- O vacancy with added H and Cl near the interface of SiO2 on Si0.75Ge0.25(001) strained to Si, 0.3 Å into the Si0.75Ge0.25 from interface 1: r²SCAN (remark: one site in one model; not checked against measurements) E$_b$ relative to isolated H and Cl atoms (positive if bound), charge state q = 0 before and after binding 5.62 eV, binding energy (positive if bound) relative to a free H atom and a free Cl atom (Fermi level at the VBM of Si0.75Ge0.25) 5.62 eV, binding energy (positive if bound) relative to a free H atom and a free Cl atom (Fermi level at mid-gap of Si0.75Ge0.25) 5.62 eV, binding energy (positive if bound) relative to a free H atom and a free Cl atom (Fermi level at the CBM of Si0.75Ge0.25) 5.62 eV